DFT results

Compound & Space group & Theory & Result & measured \\
\hline
Sn₂NaTe₃ & C2/m & r2SCAN+rVV10 & calculated density 5.84 g/cc; signed distance to the hull of all other phases (positive above) 10 meV/atom; cohesive energy 3.08 eV atom⁻¹; density of states at the Fermi level 0.44 per eV per atom & - \\
CaKF₃ fluoroperovskite & Pm3̄m & DFT (r2SCAN) & calculated density 2.62 g/cc; signed distance to the hull of all other phases (positive above) 30 meV/atom; cohesive energy 4.80 eV atom⁻¹ & CaKF3 (Pnma): density 2.67 g/cm³ (single crystal, laser host, lightly Yb-doped) \\